Simulation summary

Crystal, Space group, Method, Remark, Bulk modulus [GPa]
Be₄Cd₂S₃Se₃, "P3m1, trigonal", DFT-HSE06, -, 71
ScHfMo4, F-43m, optB88-vdW, -, 184
TiMoSiC₃, "P3m1, trigonal", MACE-MPA-0 (machine-learned potential), doubtful: the cell is unstable against strain in DFT, 156
Y₂TiNbSi₂ (yttrium titanium niobium silicide), "P-4m2, tetragonal", PET-OMat-S (machine-learned potential), -, 89